Calculated properties

Calculations on MgAg2SnTe4 [I-4] (+2.4% axial strain in the [100] direction) with PBE0 yield a calculated lowest direct bandgap of 1.691 eV.

Calculations on ZnTe (+2.4% axial strain in the [110] direction) with HSE06 yield a calculated lowest direct bandgap of 2.113 eV. As measured, unstrained ZnTe (F-43m) has a band gap of 2.3 eV (300 K).

With HSE06, we obtain for CsNaOsO4 [I-4] (-1.5% biaxial strain in the (100) plane) a calculated lowest direct bandgap of 2.650 eV.

Calculations on Rb2ZrCl2I4 [C2/m] (+0.5% biaxial strain in the (001) plane) with DD-r2SCANH+SOC yield a calculated lowest direct bandgap of 4.053 eV.

With PBEsol, we obtain for PbBiF5 [C2/c] a calculated lowest direct bandgap of 3.428 eV.

With r2SCAN+SOC, we obtain for Be2CuAlTe4 [I-42m] a calculated lowest direct bandgap of 1.826 eV.

Calculations on RbAlTe2 [I4/mcm] (in the unit cell of KAlTe2) with B3PW91 yield a calculated lowest direct bandgap of 3.148 eV.

Calculations on Cd4MgS4Se [R3m] with DSH yield a calculated lowest direct bandgap of 2.376 eV.

With BEEF-vdW, we obtain for CsKAsH [P3m1] a calculated lowest direct bandgap of 0.794 eV.

With GW (G0W0@r2SCAN), we obtain for orthorhombic perovskite SrZrO3 [Pnma] a calculated lowest direct bandgap of 5.544 eV.

Calculations on TiPtS2Se2 [C2/m] (in the unit cell of SnPtS2Se2) with HISS+SOC yield a calculated lowest direct bandgap of 1.333 eV.

With DSH, we obtain for Cl3F [Cmc21] (at p = 8 GPa) a calculated lowest direct bandgap of 5.311 eV.